r²SCAN gives the (11-20) surface of Sn2Ge3SeTe4 (space group R3m) (4.3 Å film) a surface energy γ of 0.20 J/m2.